Simulation summary

Q: What does r²SCAN+rVV10 give for a free-standing (101) film of 5 cation layers cut from tetragonal (P42/nmc) Hf0.5Zr0.5O2 (indexed on a 3.6 × 3.6 × 5.2 Å cell, Hf and Zr in alternate planes, with 3 NH3 taken up on each face per 45 Å² cell) (remark: not checked against measurements; it may have no barrier to the lower form; only metastable)?
A: The mid-film cation–anion polar displacement (in-plane magnitude) is 0.028 Å and the size of the out-of-plane polar shift between the cation and anion sublattices in the middle of the film is 0.002 Å.

Q: What does r²SCAN+rVV10 give for an isolated slab with 6 metal-atom layers built from bulk P21/c HfO2 in the (010) orientation (O → 2 Cl substitution, 1 per 26 Å² on each side) (remark: not checked against measurements)?
A: The mid-film cation–anion polar displacement (in-plane magnitude) is 0.022 Å and the size of the out-of-plane polar shift between the cation and anion sublattices in the middle of the film is 0.000 Å.